First-principles data

IrO2 [P42/mnm] | DFT (PBE) (remark: doubtful: it includes the strain energy of another functional's geometry) | ΔE_f -0.77 eV atom⁻¹ [experiment: formation enthalpy = -241.5 kJ/mol (298 K)]